DFT results

DFT-PBE gives a (11-20)-oriented surface of InGaPAs (space group R3m) (film thickness 4.1 Å) a VBM depth below vacuum of 5.3 eV.
PBE+rVV10L gives a (11-20)-oriented surface of Pb2SSe (space group R-3m) (film thickness 4.2 Å) an electron affinity (EA) of 3.2 eV.
optB88-vdW predicts that a neutral Si antisite on the Mo site (Si_Mo) in WMoSi4 (space group P4/mmm) (supercell size: 24 atoms, reference: pure elements) has a formation energy of 5.4 eV.
MACE-MPA-0 (machine-learned potential) gives a (11-20)-oriented surface of CoNiSi4 (space group R-3m) (film thickness 7.5 Å) a γ_surf of 1.4 J m-2.
DFT-PBEsol gives a (10-10)-oriented surface of wurtzite HgS (film thickness 3.6 Å) a γ_surf of 0.2 J m-2.
DFT-r2SCAN gives a (10-10)-oriented surface of wurtzite GaP (film thickness 10.1 Å) a VBM depth below vacuum of 5.5 eV. Experimentally, GaP (F-43m) has an ionisation energy of 6.01 eV.
revTPSS gives a neutral Si antisite on the Ti site (Si_Ti) in C49 TiSi2 (space group Cmcm) (30-atom host supercell) a density of states within about 0.4 eV of the Fermi energy of 0.304 states/eV per atom.
DFT-HSE06 gives an atomically thin sheet of β-GaSe (space group P63/mmc) (layer count 1) an electron affinity (EA) of 3.4 eV. Measurements on GaSe (phase not stated) find an electron affinity of 3.35 eV.
DFT-PBEsol predicts that an atomically thin sheet of Pt2Se3S (remark: doubtful) has an electron affinity (EA) of 4.6 eV.
PBEsol+D3(BJ) predicts that the (110) surface of chalcopyrite BeSnAs2 (space group I-42d) (4.0 Å film) has a VBM depth below vacuum of 5.2 eV.
LAK gives Sc2GaIn3N6 (space group C2/m) a calculated band gap of 2.4 eV.
DFT-PBE gives a (1 1 0)-oriented surface of CsCl (space group Pm-3m) (film thickness 8.4 Å) a calculated direct gap Eg,dir of 4.443 eV. Experiment gives bulk CsCl (Pm-3m) a band gap of 8.3 eV.
DFT-PBEsol gives the (110) surface of zinc-blende NbN (space group F-43m) (11.8 Å film) a density of states within about 0.2 eV of the Fermi energy of 0.543 states/eV per atom.
DFT-r2SCAN gives a neutral S monovacancy (V_S) in Mg4S2SeTe (space group Cmmm) (supercell size: 32 atoms, reference: pure elements) (remark: doubtful: it includes the strain energy of another functional's geometry) a formation energy of 4.7 eV.
DFT-r2SCAN gives a neutral Al vacancy (site 1 of 3) in GaAlN2 (space group P3m1) (48-atom cell) a total magnetization of the cell of 3 Bohr magnetons and a largest on-site spin moment of 0.575 Bohr magnetons.
DFT (LDA) predicts that a (0 0 1)-oriented surface of HfVGe (space group I4/mmm) (film thickness 21.6 Å) (remark: doubtful: it includes the strain energy of another functional's geometry) has a γ_surf of 2.0 J m-2.
DFT-r2SCAN predicts that Zr2CN (space group R-3m) has a lattice constant a of 3.291 Å and a lattice parameter c of 32.22 Å.
EAM (force field) gives L10 PdPt an average volume per atom of 15 A^3/atom.
DFT-r2SCAN predicts that a sheet of BiSbTe3 has a calculated largest energy gap near the Fermi level of 1.103 eV and a calculated ε(lowest unoccupied) − ε(highest occupied) of 1.103 eV.
PET-OMat-S (machine-learned potential) gives InAl3GaSb5 (space group Pm) a ΔEf of -0.1 eV/atom.
MACE-MPA-0 (machine-learned potential) gives SrPbHfRuO6 (space group Pmmm) an average volume per atom of 14 A^3/atom.
MACE-MPA-0 (machine-learned potential) predicts that LaScAlGaO6 (space group R3) has a ΔEf of -3.1 eV/atom.
AM05 gives a neutral Si monovacancy (V_Si) (site 2 of 2) in Pd6GeSi2 (space group P3) (27-atom host supercell) a density of states within about 0.4 eV of the Fermi energy of 0.366 states/eV per atom.
PBE+D3(BJ) predicts that an atomically thin sheet of SnPtSe4 (space group C2/m) (3-layer-thick film) has a mean nearest-neighbour distance of 2.561 Å, a thickness excluding van der Waals radii of 14.09 Å and a mean spacing of neighbouring layers of 5.525 Å.